Simulation summary

We ran DFT-r2SCAN on CaGa4 (I4/mmm) and found that its lightness L* is 82, its least plasma energy over polarisations is 2.93 eV and its plasmonic quality −ε1/ε2 at 633 nm is 0.00.